First-principles data

At the PET-OMat-S+D3(BJ) (machine-learned potential) level, iridarsenite (IrAs2) (P21/c) shows a formation energy from the elements of -0.48 eV per atom. According to r²SCAN, Ga$_2$InYO$_6$ (R3, no. 146) (remark: doubtful: it includes the strain energy of another functional's geometry) has a formation energy from the elements of -2.43 eV per atom. At the PET-OMat-S (machine-learned potential) level, Sn$_2$Mn$_5$Ti (Amm2, no. 38) shows a formation energy from the elements of -0.02 eV per atom. According to SevenNet-0 (machine-learned potential), CdSTe$_4$ (Pmn2$_1$, no. 31) (remark: doubtful: it relaxed to a cell whose proportions differ from the given one's by over 8%) has a formation energy from the elements of -0.08 eV per atom. According to PET-OMat-S (machine-learned potential), NiTiSi$_4$ (R$\bar{3}$m, no. 166) has a formation energy from the elements of -0.34 eV per atom. At the PW91 level, AgMo (Cmmm, no. 65) shows a formation energy from the elements of 0.50 eV per atom. According to LDA, MoW$_3$S$_4$Se$_4$ (P3m1, no. 156) (remark: doubtful: it includes the strain energy of another functional's geometry) has a formation energy from the elements of -0.83 eV per atom. At the GGA-PBEsol level, NiPd$_2$WSi$_2$ (P3m1, no. 156) shows a formation energy from the elements of -0.29 eV per atom. According to GGA-PBE, Mn$_2$PCl (P4mm, no. 99) (remark: doubtful: it includes the strain energy of another functional's geometry) has a formation energy from the elements of -0.26 eV per atom. At the r²SCAN level, Pt$_2$WTaTe$_8$ (P2/m, no. 10) (remark: doubtful: it relaxed to a cell whose proportions differ from the given one's by over 8%) shows a formation energy from the elements of -0.19 eV per atom. According to MACE-MPA-0 (machine-learned potential), Ni$_2$PCl (P3m1, no. 156) (remark: doubtful: it relaxed to a cell whose proportions differ from the given one's by over 8%) has a formation energy from the elements of -0.22 eV per atom. At the GGA-PBEsol level, Ga$_3$PAs$_2$ (P3m1, no. 156) shows a formation energy from the elements of -0.33 eV per atom. According to LDA, an isolated sheet of SnMo$_3$Se$_8$ (remark: doubtful: it includes the strain energy of another functional's geometry) has a formation energy from the elements of -0.36 eV per atom. According to r²SCAN, LiCaSi (P4/nmm, no. 129) (remark: doubtful: it includes the strain energy of another functional's geometry) has a formation energy from the elements of -0.33 eV per atom. According to SevenNet-l3i5 (machine-learned potential), RuNiGe2 (P4/mmm) has a formation energy from the elements of -0.15 eV per atom. At the SevenNet-l3i5 (machine-learned potential) level, MoHfN$_2$ (C2/m, no. 12) shows a formation energy from the elements of -0.98 eV per atom.